Task: estimate the B2GP-PLYP-D3(BJ)//ωB97X-D3(BJ) result for the gas-phase dissociative ionization e⁻ + HfCl3(Me-amd) → HfCl2(Me-amd) + Cl⁺ + 2 e⁻ (Me-amd: N,N'-dimethylacetamidinato) (remark: not checked against measurements).
Answer: E_th (thermochemical, 0 K) 18.17 eV

Task: estimate the r²SCAN+rVV10//PBE0-D3(BJ) result for the gas-phase reaction Al(N(CH3)2)2Br → Al(N(CH3)2)2 + Br (remark: not checked against measurements).
Answer: molar enthalpy of reaction at 298 K 431.8 kJ/mol

Q: What does ωB97M-V//ωB97X-D3(BJ) give for gaseous RuFCl2 (name: dichlorofluororuthenium)?
A: The Ru 4d character of the vertically ionized orbital is 76 %, the Cl 3p character of the vertically ionized orbital is 14 %, the Ru 5s character of the vertically ionized orbital is 8 % and the root-mean-square (RMS) radius of the orbital from which the electron is removed in vertical ionization is 1.3 angstrom.

Task: estimate the harmonic transition-state theory on rev-vdW-DF2 result for the reaction Co(Me-amd)* + H* → Co* + HMe-amd* on Co/Si-terminated CoSi(100) (HMe-amd: N,N'-dimethylacetamidine, Me-amd: N,N'-dimethylacetamidinate) (remark: this method missed its lab check on barriers; the saddle is only one stage's, and another may be higher; DFT didn't follow the whole path).
Answer: log10 k_fwd (s⁻¹ per site, unit coverages) at 200 °C -3.2, log10 k_fwd (s⁻¹ per site, unit coverages) at 300 °C -0.3, log10 k_fwd (s⁻¹ per site, unit coverages) at 400 °C 1.8 and log10 of the reverse rate constant in s⁻¹ at 300 °C, per site at unit coverages 8.0

Task: estimate the rev-vdW-DF2 result for Pd on S's site in free-standing monolayer 1T-SnS2 (remark: the same atoms are lower as another defect; such values missed their lab check).
Answer: transition level ε(2+/+) measured from the VBM -0.18 eV, transition level ε(2+/+) measured down from the CBM 1.66 eV and defect level ε(+2/+1) with respect to the vacuum level -7.12 eV

Task: estimate the r²SCAN ΔSCF on r²SCAN+rVV10 geometries result for an N atom (bonded to H and 2 C, and to Ti of the surface) of intact adsorbed HNMe2 on bare TiN(100) (coverage 0.86 per nm²) (remark: its lab check passed, but had no case like this).
Answer: initial-state contribution to the N 1s core-level shift relative to the substrate peak 2.06 eV

Q: What does HSE06 on r²SCAN geometries give for P-doped 3C-SiC (F-43m) with 6.25% of the Si sites substituted (3.0×10²¹ cm⁻³) (periodic array of neutral dopants, at the undoped r2SCAN lattice, no spin-orbit coupling) (remark: not checked against measurements)?
A: The E_F − E_C (rigid-band approximation, undoped host at the same electron concentration) is 0.983 eV and the density of states at the Fermi energy for a rigid-band model of the pristine host with equal electron density is 5.4e+21 per eV per cm³.

Q: What does HSE06 ΔSCF on r²SCAN geometries give for an O atom (neighbours In at 2.04 Å (which has 4 O), Zn at 2.13 Å (5 O), Zn at 2.14 Å (5 O), Zn at 2.15 Å (4 O); 2.78 Å from the defect) at an O vacancy holding one H (charge +1; as H on metal; the missing O was bonded to 1 In and 3 Zn; nearest metals In at 1.9 Å, Zn at 2.0 Å, Zn at 2.0 Å, Zn at 2.3 Å and Zn at 3.4 Å) in a-In-Zn-O (cation ratio In:Zn = 1:3) (remark: not checked against measurements; a learned potential made the glass; includes a lasting rearrangement of the glass; without the cell's charged background, about 0.2 eV higher per unit of positive charge)?
A: The O 1s BE shift vs. mean O BE of the defect-free film is 0.18 eV.

Task: estimate the r²SCAN+rVV10 result for perovskite-phase BaTiO₃ with 2 gallium substituted for titanium and 1 oxygen vacancy for every 8 formula units (lowest arrangement found, stress-free, space group P4mm) (remark: not checked against measurements).
Answer: maximum O displacement from the ideal position 0.12 angstrom

Q: What does r²SCAN+rVV10 give for interstitial Si inside the layer in free-standing monolayer 2H-WS2?
A: The stable defect charge q (E_F = midgap) is 0.00 e.

Task: estimate the r²SCAN+rVV10 result for the ligand transfer F* + NbCl5 → Cl* + NbFCl4, which hands Cl to a top Al atom (originally bonded to 3 O and 3 F) on fluorine-passivated α-Al₂O₃(0001) with 15.3 fluorine atoms per nm² (1.37 nm² cell) (remark: not checked against measurements; a surface atom is also pulled from its site; the product has a lower form).
Answer: E_rxn, isolated reactants to isolated products 2.62 eV

Task: estimate the r²SCAN+rVV10 result for the reaction O-H* + Ru(tmm)(CO)3 → O-Ru(CO)3(tmm·H)* (Ru(tmm)(CO)3 = tricarbonyl(trimethylenemethane)ruthenium) at a full inhibitor layer of benzotriazole (bound by benzotriazole + OH* → C6H4N3* + H2O; 2.1 per nm²) on amorphous SiO₂ with 4.1 OH per 100 Å² of surface (1.45 nm² cell) (remark: one patch of a glass that a learned potential made; the slab has a lower form).
Answer: TS bond length of the reacting H–C pair 1.25 angstrom, TS bond length of the reacting Ru–O pair 2.97 angstrom, TS bond length of the reacting O–H pair 1.52 angstrom and TS bond length of the reacting Ru–C pair 2.45 angstrom

Q: What does ωB97M-V/C-PCM//B3LYP-D4 give for the cleavage of the Si-N bond in Si(OH)₃-NH₂ (a Si3N4 model cluster) by aqueous F⁻ (3 further explicit waters, etchant at 1 mol/L, associative path) (remark: this method missed its lab check; ωB97M-V's Si-N barriers are far below those from measured etch rates)?
A: The Gibbs free energy barrier at 25 °C (largest rise from the reactants or any preceding minimum) is 40.8 kJ/mol and the log10 of the per-bond transition state theory rate in s⁻¹ at 25 °C in 1 M etchant is 5.6.

Q: What does PBEsol (partly with r²SCAN force constants) + T-matrix and Boltzmann transport give for the point defect Li(C) in 4H-silicon carbide [P6₃mc, No. 186] (4H polytype, quasi-cubic (k) C site, charge -1, Li relaxed off the site, like an interstitial beside a vacancy, no free-carrier scattering, 1e20 defects/cm³) (remark: the same calculation in r2SCAN missed its lab check on dopants that give free carriers; from a small supercell, whose images affect the defect strongly)?
A: The average phonon-defect relaxation rate 1/τ at 2 THz, mass mismatch only is 0.0026 ns⁻¹, the average phonon-defect relaxation rate 1/τ at 3 THz, mass mismatch only is 0.013 ns⁻¹, the average phonon-defect relaxation rate 1/τ at 4 THz, mass mismatch only is 0.042 ns⁻¹, the average phonon-defect relaxation rate 1/τ at 6 THz, mass mismatch only is 0.23 ns⁻¹, the average phonon-defect relaxation rate 1/τ at 8 THz, mass mismatch only is 0.92 ns⁻¹ and the average phonon-defect relaxation rate 1/τ at 12 THz, mass mismatch only is 1.3 ns⁻¹.

Q: What does LAK on r²SCAN geometries give for an O atom (bonded to 3 In and 1 Ga; 3.56 Å from the defect) at an O vacancy (charge +2; the missing O was bonded to 1 In, 1 Ga and 2 Zn; nearest metals In at 2.4 Å, Zn at 2.4 Å, Ga at 2.6 Å, Zn at 3.0 Å and Zn at 3.2 Å) in amorphous phase of InGaZnO₄ (270 K/ps quench) (remark: such values missed their lab check; a learned potential made the glass)?
A: The electric quadrupole coupling constant C_Q of the O-17 nucleus is -2.23 MHz.

Q: What does r²SCAN+rVV10 with PBEsol's Born charges and ε∞ give for Al-doped rutile TiO₂ with 2 Al replacing Ti and 1 O vacancy per 16 formula units (lowest arrangement found, (110) film at 0% biaxial strain, space group Fmm2, the ideal rutile cell's axes a ≤ b, single domain at 0 K and fixed strain) (remark: this method missed its lab check; functionals disagree on whether it's polar; for one orientation of the dopants; the cell is polar, so this may be a frozen ferroelectric's response; undoped rutile TiO2 comes out much too soft)?
A: The large-signal out-of-plane permittivity over ±1 MV/cm is 102, the out-of-plane ΔP at 1 MV/cm (stiffer polarity) is 7.88 μC cm⁻² and the stored energy density at an out-of-plane field of 1 MV/cm in the stiffer direction is 3.47 J/cm³.